Calculated properties

At the HSE06 level, hexagonal Ir2SnBa3O9 [P63/mmc, No. 194] shows a calculated least direct gap of 1.50 eV. At the r2SCAN level, rhombohedral Nb2PSe2 [R-3m, No. 166] shows a shear modulus of 23 GPa and a Young's modulus of 58 GPa. At the r2SCAN+rVV10 level, SrMgSbCl [R-3m] (remark: or more) shows a hole mass in the heaviest direction of 50 mₑ. According to r2SCAN, tetragonal SnIrRuMn [P42/mmc, No. 131] has a bulk modulus of 213 GPa.